DFT results

With PBEsol, we obtain for GaAlBAs3 [Pm] a lattice parameter along the a axis of 6.640 angstrom, a b-axis lattice constant of 3.768 angstrom and a lattice parameter c of 9.311 angstrom.
With HSE06+D3(BJ), we obtain for a neutral Se_{W} center (next to 2 S and 4 Se) in monoclinic ordered W0.4Mo0.6S0.8Se1.2 [Cm] (30-atom cell) a computed maximum gap around the Fermi energy of 0.503 eV and a computed HOMO-LUMO gap of 0.448 eV.